Calculated properties

At the r2SCAN+U level, triclinic BaMnP2O7 (P-1) shows an electron band mass of 0.57 mₑ.

At the r2SCAN+rVV10 level, triclinic NiIn2Te4 (P1) shows an unsigned on-site spin magnetic moment (Ni, w/ SOC) of 1.17 μB.

According to DFT-HSE06, orthorhombic K2AgMnBr5 (Cmc21) has a calculated smallest direct band-gap energy E_g,dir of 4.05 eV.

At the DFT-r2SCAN level, tetragonal Na4NpS5 (I4/m) shows an n-type DOS effective mass of 4.0 mₑ, a conduction band effective density of states N_c at 300 K of 2e+20 cm⁻³, an energy distance to the next-lowest conduction band with the same spin orientation of 0.17 eV, a m_h* of 10 mₑ, a m_h* (DOS) of 9.9 mₑ and a hole effective density of states (Nv) at 300 K of 7.8e+20 cm⁻³.

At the r2SCAN + spin-orbit coupling level, monoclinic RbSeO2F (P21/m) shows a spin splitting ΔE_VB of 0.00 meV, a coefficient α of the SOC-induced valence-band spin splitting of 0.00 eV Å, a conduction-band spin splitting of 0.00 meV and a spin-splitting coefficient α_CB of 0.00 eV Å.

According to DFT-r2SCAN, orthorhombic Cu2PdSe4 (Imma) has a Cu 3d contribution to N(E_F) in states per eV per Cu atom of 0.46, a Pd 4d contribution to N(E_F) in states per eV per Pd atom of 0.23 and a Se 4p contribution to N(E_F) in states per eV per Se atom of 0.70.

According to DFT-r2SCAN, orthorhombic KHgRhF6 (Imma) has a mean net atomic charge of K from Bader analysis of 0.94 e, a mean net atomic charge of Hg from Bader analysis of 1.33 e, a mean net atomic charge of Rh from Bader analysis of 1.68 e and a mean net atomic charge of F from Bader analysis of -0.66 e.

At the DFT-r2SCAN level, Chevrel phase LuMo6S8 shows a modulus of rigidity (G) of 44.9 GPa, an elastic modulus of 117 GPa, a lateral contraction ratio ν of 0.30, a mass per unit volume of 6.20 g/cm3, an incompressibility K of 92.5 GPa and an elastic anisotropy (universal index) of 1.9.